Calculated properties

## Ag₄CaP₂ in #65
r2SCAN meta-GGA results
near-Fermi-level density of states (DOS, window half-width ≈ 0.2 eV): 0.243 states/eV per atom

## L12 TaRh3 in Pm-3m
MS2 results
near-Fermi-level density of states (DOS, window half-width ≈ 0.2 eV): 0.430 states/eV per atom
mean Fermi speed: 5.826 10⁵ m/s

## Sn₂MoS₄Se₂ in #12
OFR2 results
near-Fermi-level density of states (DOS, window half-width ≈ 0.2 eV): 0.289 states/eV per atom
spin polarization around the Fermi energy: 44.83 %
largest local magnetic moment (spin contribution): 1.437 μB

## Al₃PtTa₂ in #166
DFT (PBEsol) results
near-Fermi-level density of states (DOS, window half-width ≈ 0.2 eV): 0.415 states/eV per atom

## Hf₂Si₂CGe₃ in #35
HSE06 hybrid DFT results
near-Fermi-level density of states (DOS, window half-width ≈ 0.2 eV): 0.206 states/eV per atom

## CdNi₃ in #139
DFT (PBEsol) results
near-Fermi-level density of states (DOS, window half-width ≈ 0.2 eV): 1.134 states/eV per atom
spin polarization around the Fermi energy: -53.61 %
largest local magnetic moment (spin contribution): 0.344 μB

## Ag₆SrSi₂ in #123, using the CaAg₆Si₂ cell parameters
r2SCAN meta-GGA results
near-Fermi-level density of states (DOS, window half-width ≈ 0.2 eV): 0.276 states/eV per atom
elastic stiffness constant C11: 149.0 GPa
elastic stiffness constant C13: 86.18 GPa
elastic stiffness constant C44: 55.66 GPa

## Fe₅Nb₄Sc in #123, -1.2% strain applied along the [100] axis
vdW-DF2 results
near-Fermi-level density of states (DOS, window half-width ≈ 0.2 eV): 0.843 states/eV per atom
spin polarization around the Fermi energy: 58.52 %
largest local magnetic moment (spin contribution): 1.091 μB

## KNbS3 in Pm-3m
DFT-LDA results
near-Fermi-level density of states (DOS, window half-width ≈ 0.2 eV): 0.411 states/eV per atom

## PtIrRh₆ in #123
LDA (VWN) results
near-Fermi-level density of states (DOS, window half-width ≈ 0.2 eV): 1.290 states/eV per atom

## LiPtLa₂ in #26
DFT (PBEsol) results
near-Fermi-level density of states (DOS, window half-width ≈ 0.2 eV): 0.969 states/eV per atom

## Sn3TeS3Se2 in P3m1
rev-vdW-DF2 results
near-Fermi-level density of states (DOS, window half-width ≈ 0.2 eV): 0.194 states/eV per atom

## InCu5Sn2 in Pmm2
HSE12s results
near-Fermi-level density of states (DOS, window half-width ≈ 0.2 eV): 0.226 states/eV per atom

## Hf₂ScN₃ in #164
DFT (PBEsol) results
near-Fermi-level density of states (DOS, window half-width ≈ 0.2 eV): 0.249 states/eV per atom
G_Hill: 178.9 GPa
modulus of elasticity (Hill average): 435.6 GPa
elastic stiffness constant C11: 489.6 GPa
elastic stiffness constant C12: 133.8 GPa
elastic stiffness constant C13: 150.9 GPa

## AuCo₃Hf₄ in #6, using the Hf₄Pt₃Au cell parameters
DFT-LDA results
near-Fermi-level density of states (DOS, window half-width ≈ 0.2 eV): 0.840 states/eV per atom

## Pd₆Cd₂B in #225
mBEEF results
near-Fermi-level density of states (DOS, window half-width ≈ 0.2 eV): 0.299 states/eV per atom